At the r2SCAN+rVV10 level, an isolated slab with 6 metal-atom layers built from bulk ferroelectric Pca21 Hf$_{0.5}$Zr$_{0.5}$O$_2$ in the (010) orientation (polar axis c, Hf and Zr in alternate planes, with 1 × (3 O replaced by 2 N) on each face per 27 Å² cell) (remark: not checked against measurements) shows a mean bond length of N bound to 4 cations (inside the film) of 2.08 Å and a mean Bader charge of N bound to 4 cations (inside the film) of -1.56 e.
According to r2SCAN+rVV10, an isolated slab with 6 metal-atom layers built from bulk ferroelectric Pca21 ZrO$_2$ in the (100) orientation (polar along c, 1 × (2 N in place of 3 O) on each face of the 26 Å² cell) (remark: not checked against measurements) has a mean bond length of N bound to 4 cations (inside the film) of 2.04 Å and a mean Bader charge of N bound to 4 cations (inside the film) of -1.60 e.